Computed values

MgMo2O5 (Cmcm) by r2SCAN+U -> maximum local moment m_max 1.01 μ_B, volume magnetization μ_0M 0.00 T, magnetic energy difference ΔE = E_other − E_FM (lowest-energy other order) -34 meV per magnetic atom